First-principles data

compound & space group & theory & calculated band gap [eV] \\
\hline
AgMgO2 & P63/mmc & r2SCAN meta-GGA & 0.00 \\
triclinic VMoO5(OH) & P1 & an optimally tuned hybrid with spin-orbit coupling & 4.11 \\